* YCrPd6 [P4/mmm]: HSE12s (remark: not the ground state) net magnetic moment μ 0.48 μB per atom